Computed values

crystal; functional; remark; thermodynamic threshold (T = 0 K) [eV]
gas-phase dissociative ionization e⁻ + W(tBu)Cl5 → W(tBu)Cl4 + Cl⁺ + 2 e⁻; r2SCAN-D4//ωB97X-D3(BJ); not checked against measurements; 15.15